Simulation summary

Q: What does r2SCAN+rVV10 on r2SCAN geometries give for one impact of a neutral 50 eV Ar atom on a-Al₂O₃ with F (reconstructed) (normal incidence, aimed 0.1 Å from the highest Al atom, on a line passing 0.84 Å from an F 1.3 Å above the top and 0.10 Å from an Al at the top, slab at 0 K) (remark: not checked against measurements; one trajectory, not a mean; a learned potential made the glass)?
A: The lasting energy change (of the relaxed slab and whatever left it, at rest, over the untouched slab and the free projectile) is 1.76 eV.

Q: What does RPBE on r2SCAN geometries give for one impact of a neutral 25 eV Ar atom on Si(110), with one H on each top Si atom (incident along the normal, aimed at a point 0.1 Å from the highest Si atom, on a line that passes 0.91 Å from H 1.2 Å above the top and 0.10 Å from Si at the top, slab at 0 K) (remark: not checked against measurements; one trajectory, not a mean)?
A: The lasting energy change (of the relaxed slab and whatever left it, at rest, over the untouched slab and the free projectile) is 4.13 eV.

Q: What does PBEsol on r2SCAN geometries give for one impact of a neutral 75 eV Ar atom on bare Mo(110) surface (normal incidence, impact line 0.87 Å from a top Mo atom and 0.84 Å from another Mo atom 2.1 Å below the top, slab at 0 K) (remark: not checked against measurements; not converged with the k-mesh; one trajectory, not a mean)?
A: The lasting energy change (of the relaxed slab and whatever left it, at rest, over the untouched slab and the free projectile) is 8.47 eV.

Q: What does RPBE on r2SCAN geometries give for one impact of a neutral 25 eV Ar atom on Cl/W(110) with 7.1 Cl per nm² added to the bare surface (along the normal, straight-in line passing 1.48 Å from Cl (z = +1.9 Å) and 0.57 Å from W (z = 0), z from the top, slab at 0 K) (remark: not checked against measurements; one trajectory, not a mean)?
A: The lasting energy change (of the relaxed slab and whatever left it, at rest, over the untouched slab and the free projectile) is 1.80 eV.